First-principles data

crystal, space group, system, experiment, theory, theoretical band gap [eV]
orthorhombic AuHg2BSe2S2, No. 31, -, -, r2SCANh, 1.30
Pb3SiO8, Immm, -, -, HSE06, 0.62
BAl4SbAs4, Imm2, at 6 GPa, -, HLE17, 1.89
rhombohedral MgSc2SiO6, No. 148, -, -, HSE06, 6.49
orthorhombic Pt2Ge3SeTe4, No. 44, -, -, r²SCAN, 0.00
tetragonal SrPbSSe, No. 123, -, -, HSE06, 1.42
In3AlAs2P2, Pmm2, -, -, HISS, 1.85
monoclinic Sr2SnI6, No. 12, -1.5% biaxial strain in the (001) plane, -, HSE06+D3(BJ), 3.02
tetragonal Cs2AsOF5, No. 107, -, -, DD-RSH-CAM+SOC, 9.28
chalcopyrite CuGaTe2, I-42d, -, band gap 1.23 eV (chalcopyrite), HSE06, 1.32
BaSrLa2I10, C2, -, -, LDA, 2.21
cubic Nb4Rh4Sn3Sb, No. 215, -, -, optB88-vdW, 0.00